{"formula": "Zr3GeO8", "sg": "P-43m", "xc": "rigid-ion Morse (force field)", "aggregate compressional wave velocity VP [km/s]": 7.912, "polycrystalline shear wave velocity [km/s]": 3.854, "Debye temperature (elastic) [K]": 580.5}